First-principles data

With PBEsol on HSE06 geometries, we obtain for interstitial Fe in 4H-SiC in P63mc (4H polytype, charge +1, spin 3/2, about C3v symmetry) an integrated spin density summed over all C sites of 0.48 electrons, an integrated spin density summed over all Fe sites of 2.26 electrons and an integrated spin density summed over all Si sites of 0.26 electrons.
With r²SCAN on HSE06 geometries, we obtain for Al on Si's site next to Ga on Si's site in diamond cubic Si in Fd-3m (charge -1, spin 1/2, about C3v symmetry, nucleus: Ga with 3 Si at 2.37 Å and 1 Al at 2.60 Å, part of the defect and with the most spin) (remark: the isotropic part lacks core polarization; in a test radical the isotropic part was over 25% off the all-electron value) a Fermi contact term for ⁶⁹Ga of -26.8 MHz and an axial hyperfine coupling constant b of ⁶⁹Ga (with A∥ = a + 2b) of 85.3 MHz.